near-interface V_As plus F for Al2O3 on Ga-terminated GaAs(001), 1.7 Å into GaAs from interface 1 (cation-terminated top (001) face of GaAs, in contact with Al2O3)
functional: HSE06
remark: one site in one model; shallow levels aren't counted; includes a wider rearrangement of the stack; its depth differs with its charge
stable charge state at the VBM of GaAs: 2 e
stable charge state for the Fermi level at the GaAs conduction band minimum: -2 e

O vacancy close to the GaAs(110)/HfO2 interface, 3.2 Å into the amorphous HfO2 from interface 1, the upper (110) face of GaAs against HfO2, at a site bonded to 4 hafnium atoms
functional: TASK
remark: one site in one model; shallow levels aren't counted; a lower structure may be missing
stable charge state at the VBM of GaAs: 2 e
stable charge state for the Fermi level at the GaAs conduction band minimum: 0.00 e